First-principles data

hexagonal Cr₂AlB (P6₃/mmc)
functional: SevenNet-0 (machine-learned potential)
remark: doubtful: it relaxed to a cell whose proportions differ from the given one's by over 8%; without LO-TO splitting
top optical phonon: 883 cm⁻¹

CaRhO6I (P312), on the lattice of BaRhO6I
functional: HSE06 hybrid DFT
calculated smallest direct gap: 3.053 eV

ilmenite magnesium metastannate
functional: r2SCAN meta-GGA
shear modulus (Hill average): 85.88 GPa
Young's modulus (Hill average): 219.0 GPa
elastic constant C11: 310.4 GPa
elastic constant C12: 129.9 GPa
elastic constant C13: 86.98 GPa
elastic constant C33: 249.7 GPa

Ba2AlSbO6 (Fm-3m)
functional: DFT (PBEsol)
bulk modulus: 161 GPa